Simulation summary

We ran PBE on NbN/HfO2 (1.4 nm)/SiO2 (0.8 nm) stack with 3 N in the O plane, 4 W in the contact plane and 4 C in the second plane and found that its work of separation is 6.32 J/m².
We ran optB86b-vdW on PtTe (platinum telluride) (R-3m) and found that its formation energy is -0.31 eV per atom.
When CoIrCl6 (F222) is calculated with r2SCAN+rVV10, the formation energy is -0.83 eV per atom.
We ran r2SCAN, against HSE06's band edges on interstitial H in SmRhO3 (Pnma) (remark: 4f levels left out) and found that its defect's deepest level, from the nearer band edge is 0.40 eV, its defect's donor level, below the conduction-band bottom is 0.40 eV and its defect's acceptor level, above the valence-band top is 2.28 eV.
We ran VASP (PBEsol) on Tl-doped SnS (10^18.75 cm⁻³) grown at 300 °C with an anion share of 1 (remark: an upper limit) and found that its log10 of the compensating charge per cm³ is 12.
When Si: the Si(001) surface with 2 Ge and 3 H added, structure 9bc0ac is calculated with our DFT code (PBEsol), the energy from the start is -1.04 eV.
When Be-doped GaP (5×10¹⁶ cm⁻³) under +0.39% strain is calculated with VASP (PBEsol) (remark: the next with an even envelope), the splitting to the next level is 20.3 meV.
When ZnTe, doped with 10^17.5 cm⁻³ P and 10^17.5 cm⁻³ S, grown at 500 °C with anion share 0.5 is calculated with HSE (33% exact exchange) defect energies in mass action (remark: an upper limit), the log10 of the compensating charge per cm³ is 12.
We ran r2SCAN on Ta2In2C (tantalum indium carbide) (P-3m1) and found that its calculated band gap is 0.00 eV.
When CaPtCd (Pnma) is calculated with r2SCAN, the volume is 22.1 Å³ per atom.
We ran r2SCAN on KNaGdNbO5 (P4/nmm) and found that its calculated least direct gap is 3.61 eV.
We ran r2SCAN on B1 BaO (100) and found that its surface energy is 0.39 J/m².
We ran r2SCAN+rVV10 on the (110) surface of LiPt2Al (Fm-3m) and found that its surface energy is 1.67 J/m².
We ran r2SCAN on MoTcP (Pnma) and found that its formation energy is -0.45 eV per atom.
When LuIr3B2 (P6/mmm) is calculated with r2SCAN, the volume is 13.2 Å³ per atom.
When Pt6Pb4B (R-3m) is calculated with PBE, the magnetic moment is 0.00 μB per atom.
We ran r2SCAN+rVV10 on W2SeS3 (0001) (P-3m1) and found that its surface energy is 0.20 J/m².
We ran r2SCAN on the (211) surface plane of Pt3Ga7 intermetallic (Im-3m) and found that its surface energy is 1.06 J/m².
We ran r2SCAN on KLi3Nb4O8 (potassium lithium niobium oxide) (P-3m1) and found that its density is 5.65 g/cm³, its energy above competing phases is 13 meV/atom and its cohesive energy is 5.91 eV/atom.
When Th2N2BrCl (P4mm) is calculated with r2SCAN, the calculated least direct gap is 3.17 eV.
When Li2CdSiS4 (I-42m) is calculated with r2SCAN+rVV10, the magnetic moment is 0.00 μB per atom.
We ran our DFT code (r2SCAN) on the Pt/GaP(110) interface with an interlayer of 2 atomic layers of AlP and found that its electron barrier is 1.48 eV.
When Nd4CdS5F4 (P4/nmm) is calculated with r2SCANh, the density is 5.99 g/cm³.
We ran VASP (PBEsol with hybrid band edges) on GaAs, doped with 10^18.5 cm⁻³ C, grown at 1000 °C with anion share 0 and found that its log10 of the holes per cm³ is 18.50, its acceptor level is 0.0205 eV, its log10 of the compensating charge per cm³ is 15.07 and its supersaturation is 0.810 eV.
We ran r2SCAN, initial state alone on Be4B6O12Te (I-43m) (element: Te) and found that its mean initial-state estimate of the Te 3d5/2 binding energy is 568.68 eV and its range of the initial-state estimates of Te 3d5/2 over the sites is 0.00 eV.
When Ca3Ni5In intermetallic (Imma) is calculated with PBE, the volume is 17.2 Å³ per atom.
When rocksalt TlBr (Fm-3m) is calculated with r2SCAN, the density is 6.32 g/cm³, the energy above competing phases is -179 meV/atom and the cohesive energy is 2.68 eV/atom. When TlBr (CsCl type, Pm-3m) is measured, the cohesive energy is 2.389 eV per atom. When TlBr (Pm-3m) is measured, the density is 7.5 g/cm³ (298 K).
We ran our DFT code (r2SCAN) on Nb-doped WS2 (10^20.7 cm⁻³) grown at 600 °C with an anion share of 0 (remark: in holes, at the solubility limit) and found that its log10 of the doping limit per cm³ is 19.52.
We ran r2SCAN on Li2WN2 (lithium tungsten nitride) (P6_3/mmc) and found that its volume is 8.7 Å³ per atom.
When BaMgGa2C6 (barium magnesium gallium carbide) (R3m) is calculated with r2SCAN, the volume is 14.5 Å³ per atom.
We ran r2SCAN on the (210) surface plane of LiPaO3 (lithium protactinium oxide) (Pm-3m) and found that its surface energy is 0.25 J/m².
When the (110) surface of ThTe (Pm-3m) is calculated with r2SCAN, the work function is 2.53 eV.